When the Zr3P(101) surface (Pnma, orthorhombic) is calculated with DFT (r2SCAN), the vacuum work function is 3.53 eV.